Simulation summary

RPBE run on Ni substituting for Si at the (131) twin boundary in C54 TiSi2, one solute atom per 0.73 nm², with a the shortest axis and c the longest (remark: not checked against measurements) finished: segregation energy from a substitutional site in bulk TiSi2 (negative if bound) (most stable site) = -1.08 eV
RPBE+D4 run on Mn substituting for Ti at the coincidence interface of C54 TiSi2(001) with two sheets of graphene, one solute atom per 0.59 nm², matched at 1:4 surface cells, rotated by 0.1°, graphene strained by -2.8% and -3.4%, with a the shortest axis and c the longest (remark: not checked against measurements; an idealized interface, with no sites tried inside the graphene) finished: segregation energy from a substitutional site in bulk TiSi2 (negative if bound) (most stable site) = -0.18 eV
r2SCAN meta-GGA run on substitutional Mo on a Ti site at the C54 TiSi2(001)/Si-terminated 3C-SiC(111) coincidence interface, substituting on the most compressed Ti site, one solute atom per 0.59 nm², matched at 3:7 surface cells, rotated by 10.7°, SiC strained by 1.6% and 1%, with a the shortest axis and c the longest (remark: not checked against measurements; an idealized interface, with no sites tried inside the SiC) finished: segregation energy from a substitutional site in bulk TiSi2 (negative if bound) = 0.28 eV
r2SCAN meta-GGA run on aluminum substituted on a Ti site at the CSL interface between C54-type TiSi2(001) and bcc Ta(110), one solute atom per 1.18 nm², matched at 6:15 surface cells, rotated by 10.7°, Ta strained by 1.6% and 0.2%, with a the shortest axis and c the longest (remark: not checked against measurements; an idealized interface, with no sites tried inside the Ta) finished: segregation energy from a substitutional site in bulk TiSi2 (negative if bound) (most stable site) = -1.95 eV